First-principles data

crystal & method & remark & E$_{form}$ [eV per atom] & experiment \\
\hline
fluorite HfO$_{2}$ & r2SCAN+rVV10 & doubtful: it includes the strain energy of another functional's geometry & -3.92 & HfO2 (phase not stated): formation enthalpy -271.1 kcal/mol, or -3.919 eV/atom (298 K) \\